Simulation summary

[r2SCAN+rVV10] hydroxylated (101) surface of α-cristobalite SiO2, 4.9 OH nm⁻², all single silanols, reaction O-Co(iPr-amd)* + H2S → O-Co(SH)* + HiPr-amd (co-reactant's ligand exchange; following O-H* + Co(iPr-amd)2 → O-Co(iPr-amd)* + HiPr-amd; the grafted Co is bonded to one O and one OH of the surface; iPr-amd = N,N'-diisopropylacetamidinato), 1.63 nm² cell (remark: not checked against measurements; the reference surface isn't in its lowest form; the reference surface relaxed to a lower form): adsorption energy of the reactant before it reacts (negative values mean binding) = -0.50 eV, overall reaction energy, from separated reactants to separated products = 0.32 eV, reaction energy at the most stable site found, from separated reactants to separated products = 0.25 eV, product-complex energy relative to the separated reactants (products adsorbed, not yet desorbed) = -0.96 eV, E_des (product) = 1.28 eV
[HSE06-D3(BJ)//r2SCAN+rVV10] amorphous Si3N4 with NH2 and NH surface densities of 4.3 and 4.3 nm⁻², etch step (*N)SiF3 + HF(g) → *NH + SiF4(g) (HF breaking the last Si-N back bond; once the site has reacted with 2 HF), at the Si that starts bonded to F at 1.58, F at 1.58, F at 1.58 and N at 1.67 Å, whose 1.67 Å bond breaks, 1.16 nm² cell (remark: not checked against measurements; one patch of a glass that a learned potential made; one site of one small amorphous model; the surface is metastable, as it has a lower form): ΔE_ads prior to reaction (< 0 when bound) = -0.76 eV